First-principles data

mTASK run on Mg4AlSn [P4/mmm], neutral V_Sn, 24 atoms per supercell finished: density of states N(E) averaged over approximately EF ± 0.4 eV = 0.300 states/eV per atom
rVV10 run on HfSe3 [P21/m], Y substituting for Hf, 1 in 8 finished: density of states N(E) averaged over approximately EF ± 0.4 eV = 0.281 states/eV per atom